Simulation summary

## ordered GeSb₂Se₁.₅Te₂.₅, neutral Te vacancy (site 1 of 5) in a sheet, calculated in a cell of 28 atoms
HSE06@PBE results
remark: doubtful
E_vac − E_CBM: 5.05 eV

## ordered MoS₀.₅Se₁.₅ (space group C2/m, monoclinic), freestanding sheet, 2 monolayers
PBE0@PBE results
calculated bandgap: 2.22 eV

## ordered Zr₀.₂₅Ti₀.₇₅O₂ (space group Cm, monoclinic), neutral Ti vacancy (site 3 of 3), calculated in a cell of 36 atoms
PW91 results
total spin moment per cell: 4 Bohr magnetons
highest spin moment of any atom: 0.400 Bohr magnetons

## RuCo₃Al₄ (space group Im3̄m, cubic)
PBE results
polycrystalline transverse sound velocity: 4.323 km s⁻¹
θD from elastic constants: 619.9 K

## AlIn₂N₃ (space group P3m1, trigonal), neutral In vacancy (site 2 of 2), 24-atom cell, μi = μi(pure element)
LAK results
remark: doubtful: it includes the strain energy of another functional's geometry
energy of formation: 5.55 eV

## Nb4C3 (space group R-3m)
PBE results
mean density of states in a window of roughly ±0.4 eV centred on EF: 0.349 states/eV per atom

## MoTaN₂ (space group P6̄m2, hexagonal), Ta-site Nb, 1-in-9 replacement
r2SCAN results
mean density of states in a window of roughly ±0.4 eV centred on EF: 0.430 states/eV per atom

## ordered Hg₀.₅Zn₀.₅S (space group Cm, monoclinic), S-site Se (site 3 of 6), 1-in-18 replacement
MACE-MPA-0+D3(BJ) (machine-learned potential) results
substitutional energy: 0.13 eV

## CdCl₂ (space group R3̄m, rhombohedral), freestanding sheet, 2 monolayers
rVV10 results
valence band maximum below the vacuum level: 8.08 eV

## BiSb₃Se₃Te₃ (space group Cm, monoclinic), neutral Sb vacancy (site 1 of 3), 30-atom cell, μi = μi(pure element)
r2SCAN+D4 results
remark: doubtful: it includes the strain energy of another functional's geometry
energy of formation: 1.90 eV

## chalcopyrite CuGaSe2 (space group I-42d), (110) surface, 5.9 Å film
HSE06 results
calculated bandgap: 1.44 eV
experimental value: bulk CuGaSe2 (chalcopyrite, I-42d): band gap 1.63 eV (298 K, one of two listed values)

## CdHg3I8 (space group Pmm2)
PBE+D3(BJ) results
unit-cell parameter a: 4.410 Å
b-axis length: 8.816 Å
cell length c: 12.41 Å
theoretical density: 5.950 g/cm3
average distance from each atom to its closest neighbor: 2.830 Å
average distance from I to its 2 nearest neighbors: 2.832 Å

## monoclinic GaTe
LDA results
me*: 0.17 mₑ

## BaCu (space group P63/mmc), Pd substituting for Cu (site 2 of 2), 25% Pd
PBEsol results
remark: doubtful: the average over energy may be far from the value at the Fermi level itself, and can even change the other way
mean density of states in a window of roughly ±0.4 eV centred on EF: 0.749 states/eV per atom

## ordered Hf₀.₅Zr₀.₅O₂ (space group P2₁/c, monoclinic), (001) surface, 8.0 Å thick film
PBEsol results
valence band maximum below the vacuum level: 6.39 eV

## monoclinic NbAlO₄, (100) surface, 17.4 Å thick film
PBEsol results
valence band maximum below the vacuum level: 7.67 eV